Simulation summary

LDA predicts that a sheet of tetragonal MgPbO2 (space group P4mm, #99) (1 layer) (remark: doubtful) has an electron affinity of 1.50 eV.